Calculated properties

| compound | symmetry | case | functional | nearest-neighbor Na–N distance (4 N atoms) [Å] | Na–N bond-stretching force constant (4 nearest N neighbours) [eV/Å²] |
|---|---|---|---|---|---|
| BN (boron nitride) | F4̄3m | Na on the B site, q = -2 | GGA-PBEsol | 1.88 | 18.7 |